compound  space group  system  observed  method  calculated band gap [eV]
rock-salt ThC  Fm-3m  -  band gap = 0 eV (a metal, no gap)  HSE06  0.00
orthorhombic K₂HgTe₂ (potassium mercury telluride)  Ibam, orthorhombic  -  -  GW (G0W0@r2SCAN)  2.35
hexagonal CsKSn₂P₂ (cesium potassium tin phosphide)  P6₃/mmc, hexagonal  start: r²SCAN  -  GW (G0W0@r2SCAN)  1.25
tetragonal BaCaTi₂O₆ (barium calcium titanium oxide)  I4mm, tetragonal  -  -  r2SCAN  2.47
orthorhombic intermetallic HfMoRe  Imma, orthorhombic  -  -  r2SCAN  0.00
Zn3SeS2  Pmn21  -  -  HSE06  2.64
orthorhombic KNaMg₂H₆ (potassium sodium magnesium hydride)  Pmma, orthorhombic  -  -  PBEsol  2.57
LiCeGe  P-62m  -  -  r2SCAN  0.00